DFT-PBEsol predicts that Pd$_2$Zr$_2$Sc [I4/mmm] has a weighted surface energy γ̄ (Wulff shape) of 1.60 J/m^2, a flatness of the equilibrium crystal habit of 1.06, a degree of elongation of the equilibrium particle shape of 1, a sphericity of the Wulff shape of 0.93 and an E$_{form}$ (5 nm NP) of -0.407 eV atom⁻¹.
RPA, on RPBE's structures gives the (010) surface of Ti$_2$BO [Cmcm] (sites: 1) a ΔE_H* (RPA) of 0.10 eV.